Compound & Space group & Case & Method & Remark & Specific surface energy [J m⁻²] \\
\hline
(110)-oriented B2 AlNi surface & No. 221 & 22.5 Å film & DFT (LDA) & doubtful: it includes the strain energy of another functional's geometry & 2.10 \\